Calculated properties

PBEsol run on MnFe2B(110) surface in I-4, tetragonal, 11.8 Å film (remark: doubtful) finished: E_surf = 2.97 J/m2
PBEsol run on HgSe(100) surface in Pmmn, orthorhombic, 4.3 Å film finished: E_surf = 0.16 J/m2
HSE06 run on ScTi3In3 in P63/m, (0001) surface, 11.7 Å film (remark: doubtful: it includes the strain energy of another functional's geometry) finished: E_surf = 1.25 J/m2
HSE06 run on Cs2CaCl2I2(100) surface in I4/mmm, tetragonal, 5.4 Å film finished: E_surf = 0.16 J/m2